Computed values

Compound & Symmetry & System & Method & Remark & Result \\
\hline
amorphous SiO2 with 4.1 Si-CH3 per nm² & - & one impact of a neutral 25 eV Xe atom, incident along the normal, on a line that passes 0.98 Å from H 1.2 Å above the top and 1.54 Å from H 1.4 Å above the top, slab at 0 K & r2SCAN molecular dynamics & not checked against measurements; a longer run might end differently; one trajectory, not a mean; a learned potential made the glass & relaxed depth of the retained Xe under the host's uppermost atom, negative when above -0.5 angstrom; distance from the Xe that stays to the nearest H atom (after relaxing) 3.56 Å; number of slab bonds broken and not re-formed between the remaining atoms after relaxation 0.00; N_new, new bonds in the slab between remaining atoms after relaxing 0.00 \\
Zn on Hf's site near the interface of amorphous HfO2 on amorphous InGaZnO4 & - & 1.3 Å into the amorphous HfO2 from interface 2, at a site bonded to 6 O & HSE06 & one site in one model; a metastable level; includes a wider rearrangement of the stack; involves a charge at which the stack's own anions bond to each other; this method missed its lab check; includes rebonding & energy of the vertical -1 → 0 charge transition level measured from the valence band edge of amorphous InGaZnO4 0.44 eV; reorganization energy in the final charge state, q = -1 → 0 1.94 eV; configuration-coordinate difference ΔQ between the 0 and -1 charge states 10.2 amu^½ Å \\
4H-carborundum & P63mc, no. 186 & N interstitial defect next to a N interstitial defect (N_i–N_i), energetically preferred configuration in each charge state & HSE06 & not checked against measurements & ε(0/-2) − E_VBM at ΔV/V = -1.5% (hydrostatic) 2.776 eV; ε(0/-2) − E_VBM at ΔV/V = +1.5% (hydrostatic) 2.760 eV; (0/-2) charge transition level above the VBM at -2% biaxial strain in the (001) plane 2.637 eV; ε(0/-2) − E_VBM for the lowest-energy orientation under [100] uniaxial stress at -1% strain 2.705 eV; ε(0/-2) − E_VBM for the lowest-energy orientation under [100] uniaxial stress at +1% strain 2.821 eV \\
NH3 adsorbed on PF3-precovered Ru(0001) with 2.9 PF3 per nm² & - & surface cell area 1.02 nm² & rev-vdW-DF2 & this method missed its lab check on clean surfaces & adsorption energy ΔE_ads (exothermic negative) -1.37 eV; ΔΔE_ads vs. clean surface (positive = weaker binding) -0.18 eV \\
O-vacancy defect near the interface of an amorphous La2O3 film on amorphous SiO2 & - & distance to interface 1 = 4.9 Å, in a-La2O3, La coordination number 4 & r²SCAN & one site in one model; the glass itself may hold the carrier; includes a wider rearrangement of the stack; not converged with the cell's size; a lower structure may be missing; the same calculation in HSE06 missed its lab check & (+2/+1) charge transition level above the VBM of amorphous La2O3 2.97 eV \\
Mo(CH2CHCHCH2)3 on O-precovered Mo(110) (11.4 O/nm²) & - & surface cell area 1.75 nm² & rev-vdW-DF2 & the layer has a lower arrangement that the search missed & minimum bond length from adsorbed-species carbon to surface molybdenum 2.29 angstrom; longest Mo-C bond length in the adsorbate 2.36 angstrom; largest C-C bond length inside the adsorbate 1.50 angstrom \\
reactant complex of the gas-phase ligand exchange Ti(N(CH3)2)2Cl2 + Al(CH3)3 → Ti(N(CH3)2)2(CH3)Cl + Al(CH3)2Cl & - & 2S+1 = 1 & ωB97M-V//ωB97X-D3(BJ) & not checked against measurements & enthalpy change from the free reactants at 298 K -71.2 kJ mol⁻¹ \\
clean Ta(110) & - & ordered monolayer of the alcohol C10H5F17O (R-OH → RO* + ½ H2, R = 1H,1H,2H,2H-perfluorodecyl), surface density 3.72 molecules per nm², 2 in each cell & r2SCAN+rVV10 on rev-vdW-DF2 geometries & this kind of calculation missed its lab check; such changes were mostly too negative & coating-induced work function change -0.25 eV \\